We ran r2SCAN meta-GGA on B3MoV in Cmcm and found that its ρ_calc is 6.767 g/cm^3 and its mean nearest-neighbor separation is 1.978 Å. Measurements on unstrained SiC (cubic, F-43m) find a smallest direct gap of 6.0 eV (300 K). We ran HISS on 36H-carborundum in P3m1 (under biaxial strain of +1% in the (0001) plane, other dimensions fixed) and found that its calculated min. direct gap is 4.529 eV. When AlAs2In5N4 in P3m1 is calculated with HSE06 hybrid DFT, the DOS within ~0.4 eV of EF is 0.090 states/eV per atom. When BeLi2Se4Sn in I-4 (pressurized to 1 GPa) is calculated with HSE06 hybrid DFT, the calculated min. direct gap is 2.931 eV and the harmonic mean of the directional hole effective masses is 0.534 m0.